Simulation summary

With r2SCAN+rVV10, we obtain for a loss peak (mostly the O-C stretch of CH3 bonded to O) in the infrared difference spectrum (after less before, reacting groups only, field normal to the surface, 20 cm-1 line width) of the step O-Hf(OMe)3* + H2S → O-Hf(OMe)2(SH)* + MeOH (earlier: Hf(OMe)4 monomer binds at O-H and loses OMe as MeOH) on alpha-cristobalite SiO$_2$ (101) surface carrying 4.9 × 10¹⁴ single silanols/cm² (cell area 1.6 nm²) (remark: such values missed their lab check in r2SCAN+rVV10; the product may have lower forms) a harmonic vibrational frequency of 1206 1/cm.